Simulation summary

When Ta3C2 (Fddd) is calculated with DFT (r2SCAN), the smallest cell that fits AlN(0001) within 2% is 167 Å² and the strain at the best simple match to AlN(0001) is 13.1 %.